First-principles data

Within DFT-r2SCAN, Ag2Zn2TeO6 [C2/m, no. 12] is found to have a mean longitudinal polar phonon of 55 meV.
Cd2SeS [I-42d] was studied in r2SCAN+SOC, where its undoped Seebeck coefficient (a, 900 K) equals -502 μV/K and its undoped Seebeck coefficient (c, 900 K) equals -496 μV/K.
Cu2MnGaTe4 [I-42m, no. 121] was studied in r2SCAN+rVV10, where its rms displacement along one axis at 298 K (Cu) equals 0.134 Å, its rms displacement along one axis at 298 K (Mn) equals 0.128 Å, its rms displacement along one axis at 298 K (Ga) equals 0.122 Å and its rms displacement along one axis at 298 K (Te) equals 0.117 Å.
ordered Na0.5Li0.5AlTe2 [I-4, no. 82] was studied in r2SCAN+rVV10, where its highest phonon frequency equals 358 cm-1, its highest longitudinal phonon frequency at gamma equals 349 cm-1, its mean phonon frequency equals 168 cm-1, its Debye temperature of the mean phonon frequency equals 323 K, its widest phonon gap equals 35 cm-1 and its zero point energy equals 31.3 meV/atom.
TiAu4 [I4/m, no. 87] was studied in DFT-r2SCAN, where its rms displacement at 298 K (Ti, c) equals 0.077 Å, its rms displacement at 298 K (Ti, perpendicular to c) equals 0.081 Å, its rms displacement at 298 K (Au, c) equals 0.083 Å and its rms displacement at 298 K (Au, perpendicular to c) equals 0.085 Å.
Holes in wolframite-type MgWO4 [P2/c, no. 13] was studied in HSE06+SOC, where its highest power factor over relaxation time (300 K) equals 24 ×10¹⁰ W/(m K² s), its highest power factor over relaxation time (600 K) equals 37 ×10¹⁰ W/(m K² s) and its highest power factor over relaxation time (900 K) equals 38 ×10¹⁰ W/(m K² s).
TlErP2Se6 [P21, no. 4] (at 600 K) was studied in r2SCAN+rVV10, where its lattice thermal conductivity equals 0.41 W/(m K), its isotopically pure lattice thermal conductivity equals 0.41 W/(m K), its lattice thermal conductivity in 100 nm grains equals 0.36 W/(m K), its lattice thermal diffusivity equals 0.26 mm²/s, its isochoric heat capacity equals 1.58 MJ/(m³ K) and its heat capacity weighted anharmonic linewidth percent of frequency equals 5.2.
CaSeO4·2H2O [C2/c, no. 15] was studied in r2SCAN and r2SCAN+rVV10, where its highest polar longitudinal frequency equals 3642 cm-1.
Within DFT-r2SCAN, chalcopyrite BeSiAs2 [I-42d, no. 122] (at 600 K) is found to have a cubic forces at classical thermal displacements percent of harmonic of 21, a four phonon percent of heat carrying phonons scattering of 22 and a tunnelling percent of conductivity of 1.
Within DFT-r2SCAN, Zr6CoGa2 [P-62m, no. 189] is found to have a mean phonon frequency (Zr) of 140 cm-1, a mean phonon frequency (Co) of 160 cm-1 and a mean phonon frequency (Ga) of 148 cm-1.
Electrons in TbIr3B2 [P6/mmm] was studied in DFT-HSE06, where its Seebeck coefficient at 300 K (doping 1e+18 per cm³) equals -5 μV/K, its Seebeck coefficient at 300 K (doping 1e+19 per cm³) equals -5 μV/K, its Seebeck coefficient at 300 K (doping 1e+20 per cm³) equals -5 μV/K and its Seebeck coefficient at 300 K (doping 1e+21 per cm³) equals -6 μV/K.
Within DFT-r2SCAN, post-perovskite CaSnO3 is found to have a strongest Raman line of 567 cm-1, a strongest Raman line percent of area of 70, a strongest Raman line efficiency of 210 ×10⁻⁹ per cm per sr, a total Raman efficiency of 300 ×10⁻⁹ per cm per sr and a mean electronic permittivity of 3.92.